DFT results

Ca2RhZn (Amm2) / r2SCAN meta-GGA / imaginary part of the interband dielectric function at 0.5 eV: 29 / imaginary part of the interband dielectric function at 0.75 eV: 39 / imaginary part of the interband dielectric function at 1 eV: 35 / imaginary part of the interband dielectric function at 1.25 eV: 21 / imaginary part of the interband dielectric function at 1.5 eV: 21 / imaginary part of the interband dielectric function at 2 eV: 13
Cs2Al2Si3O10 (Fdd2) / r2SCAN meta-GGA / DOS effective mass m_d* of the conduction band: 0.46 m_0 / CB effective density of states at room temperature: 7.8e+18 cm^-3 / energy separation to the next conduction band: 1.53 eV / effective mass of holes: 4.4 m_0 / DOS effective mass m*_DOS (holes): 4.9 m_0 / N_v at room temperature: 2.7e+20 cm^-3
CoCr2GeO6 (R3) / HSE06 hybrid DFT / maximum absolute site-projected moment within Co spheres: 2.56 Bohr magnetons / maximum absolute site-projected moment within Cr spheres: 2.50 Bohr magnetons
TiNbMo4 (Cmmm) / r2SCAN meta-GGA / hyperbolic bandwidth: 0.00 eV / average interband ε₂ between 800 and 2500 nm: 44
ScMnGe2 (Immm) / r2SCAN meta-GGA / Ge–Ge nearest-neighbor distance: 2.42 Å / nearest-neighbour Mn–Ge distance: 2.50 Å / nearest-neighbour Sc–Ge distance: 2.72 Å
Ba2InSbP (P2_1/m) / r2SCAN+rVV10 / bulk modulus B_0: 30 GPa
Zr2Ti2BiSb (I4mm) / r2SCAN meta-GGA / modulus of the Ti atomic spin moment with SO coupling: 0.57 Bohr magnetons
Ba2EuReO6 (I4/m) / r2SCAN meta-GGA / hyperbolic bandwidth: 0.04 eV / average interband ε₂ between 800 and 2500 nm: 5.7
LiGaI3 (P21/m) / r2SCAN+rVV10 / m_e*: 1.40 m_0
Be4Si2O7(OH)2 (Cmc2_1) / r2SCAN meta-GGA / electron effective mass m_e* along the c direction: 0.52 m_0 / m_e* along a: 0.54 m_0 / electron mass parallel to the b-axis: 0.54 m_0
C13H13F3O3S (Cc) / r2SCAN+rVV10 shifted to the HSE06 gap / real part of the refractive index for E ∥ b at 589 nm: 1.57 / n (λ = 589 nm, E at 11° to c): 1.68 / RI at 589 nm (vibration direction 24° from a): 1.79
FrLa2CuS4 (Cmcm) / r2SCAN+rVV10 / La 5d orbital occupancy per atom: 1.8 / La 4f orbital occupancy per atom: 0.2 / lanthanum 4f band centre (filled states only, valence band top at zero): -1.77 eV / Cu 3d orbital occupancy per atom: 9.7 / copper 3d band centre (filled states only, valence band top at zero): -1.58 eV / S 3p orbital occupancy per atom: 4.9